Simulation summary

crystal; case; theory; remark; result
freestanding Hf₀.₅Zr₀.₅O₂ membrane with (001) faces and 6 cation layers, derived from the monoclinic P21/c polymorph; Hf and Zr in alternate planes, with 2 HF taken up on each face per 27 Å² cell; r²SCAN+rVV10; "not checked against measurements; sensitive to the arrangement of H"; "mean QTAIM charge of the cations in cation plane 1 from the surface with the higher vacuum level 2.71 e; mean QTAIM charge of the cations in cation plane 2 from the surface with the higher vacuum level 2.66 e; mean QTAIM charge of the cations in cation plane 3 from the surface with the higher vacuum level 2.66 e; mean QTAIM charge of the cations in cation plane 4 from the surface with the higher vacuum level 2.66 e; mean QTAIM charge of the cations in cation plane 5 from the surface with the higher vacuum level 2.66 e; mean QTAIM charge of the cations in cation plane 6 from the surface with the higher vacuum level 2.69 e"
freestanding ZrO₂ membrane with (110) faces and 4 cation layers, derived from the monoclinic P21/c polymorph; bare; r²SCAN+rVV10; not checked against measurements; "cation Bader charge averaged over cation layer 1 on both sides (layer 1 = outermost) 2.59 e; cation Bader charge averaged over cation layer 2 on both sides (layer 1 = outermost) 2.64 e"
a free-standing (001) film of 6 cation layers cut from polar orthorhombic (Pca21) HfO2; polar axis c, with 2 H2O taken up on each face and 1 × (H⁺ taken off on the positive face and H⁺ added on the negative face) per 26 Å² cell; r²SCAN+rVV10; not checked against measurements; "average Bader charge per cation in cation layer 1 from the P+ surface 2.66 e; average Bader charge per cation in cation layer 2 from the P+ surface 2.66 e; average Bader charge per cation in cation layer 3 from the P+ surface 2.66 e; average Bader charge per cation in cation layer 4 from the P+ surface 2.66 e; average Bader charge per cation in cation layer 5 from the P+ surface 2.66 e; average Bader charge per cation in cation layer 6 from the P+ surface 2.67 e"